Calculated properties

amorphous In-Ga-Zn-O (In:Ga:Zn = 1:1:4), Zn atom (bonded to 4 O; 3.84 Å from the defect) at interstitial H (charge +1; as a hydroxyl; nearest metals Zn at 2.4 Å, Zn at 2.4 Å, Zn at 2.5 Å, Zn at 2.7 Å and In at 2.7 Å) / LAK on r2SCAN geometries (remark: such values missed their lab check; a learned potential made the glass) / ⁶⁷Zn C_Q: -7.2 MHz
HfO2/SiO2 on Si(110), O vacancy (charge +2; 2.9 Å into the amorphous HfO2 from the SiO2/HfO2 interface nearest the channel's upper face; nearest its centre are O at 0.2 Å, Hf at 2.2 Å and Hf at 2.2 Å) in a stack / PBEsol on HSE06 geometries (remark: atoms' shifts narrowly missed their lab check; one small model of the interface; atoms move off their sites; the defect has rebonded away from its first site) / defect-induced initial-state O 1s core-level shift for one atom 0.2 Å from the defect center: 0.90 eV / initial-state contribution to the defect-induced Hf 4f binding-energy shift ΔEB of an individual atom 2.2 Å from the defect center (algebraically lower of 2 distinct shifts at that distance): 0.34 eV / defect-induced chemical shift of the hafnium 4f binding energy (initial state, one atom, higher-valued of 2 environments at 2.2 Å from the defect centre): 0.62 eV / initial-state contribution to the defect-induced Hf 4f binding-energy shift ΔEB of an individual atom 2.3 Å from the defect center (algebraically lower of 2 distinct shifts at that distance): 0.07 eV / defect-induced chemical shift of the hafnium 4f binding energy (initial state, one atom, higher-valued of 2 environments at 2.3 Å from the defect centre): 0.21 eV / initial-state contribution to the defect-induced O 1s binding-energy shift ΔEB of an individual atom 2.6 Å from the defect center (algebraically lower of 2 distinct shifts at that distance): 0.25 eV
baddeleyite-type hafnia, Ta_Hf-H_i pair, charge -1, spin 1/2, about C1 symmetry, nucleus: Hf with 7 O at 2.07 to 2.25 Å, 3.49 Å from the atom with the most spin / r2SCAN on HSE06 geometries / site spin magnetisation (Voronoi-cell integration): 0.010 electrons
Al3Lu in Pm-3m, interstitial N next to a vacancy of Lu / RPBE + defect scattering theory (remark: not checked against measurements) / residual resistivity per atomic percent in the dilute limit: 21.1 μΩ cm per at.%
hydroxylated (101) face of α-cristobalite SiO2 with 4.9 OH nm⁻² present as single silanols, band of the Si-O stretch of OH bonded to Si (mixed with the bend of OH bonded to Si; motion of the slab's own bonds; the higher in wavenumber of 2 such; 2 modes per cell) at the reacting site before the step O-SiMe3* + AlMe2(OiPr) → O-AlMe(OiPr)* + SiMe4 (earlier: SiMe3(NMe2) binds at O-H and loses NMe2 as HNMe2), 1.6 nm² per periodic cell / r2SCAN+rVV10 (remark: such values missed their lab check in r2SCAN+rVV10) / position of the band's lowest-lying mode in the harmonic approximation: 952 cm-1 / upper end of the band's harmonic frequency range: 978 cm-1
an O vacancy near the interface of amorphous HfO2 on amorphous Al2O3, 4.1 Å into the amorphous Al2O3 from interface 1, at a site bonded to 3 Al / HSE06 (remark: one site in one model; a metastable level; a nearby site is lower; a lower state of another sort isn't counted; not converged with the cell's size; a lower structure may be missing; this method missed its lab check; includes rebonding) / vertical transition level relative to the a-HfO2 valence band maximum, q = +1 → +2: 2.48 eV / reorganisation energy released in charge state +2 after vertical charge transition from +1: 1.68 eV / configuration-coordinate difference ΔQ between the +2 and +1 charge states: 22.0 amu^½ Å
Ag-doped Σ17(530)[001] symmetric tilt grain boundary in bcc Mo, 1.15 solutes per nm² of boundary / GGA-PBEsol (remark: the same calculation in r2SCAN missed its lab check) / minimum segregation energy over all sites, relative to the most stable bulk Mo site (negative if bound): -0.83 eV
H interstitial in amorphous In-Si-O (In:Si = 5:1), 155-atom cell, configuration 5 / HSE06 + transition-state theory with r2SCAN prefactors (remark: a learned potential made the glass; the activation energy is too high, to judge by measurements on In-Ga-Zn oxides) / activation energy Ea for diffusion of the defect with charge +1 between 100 and 400 °C: 1.16 eV / log10 of the pre-exponential factor of the diffusion coefficient in cm²/s, q = +1, from 100 to 400 °C: -1.3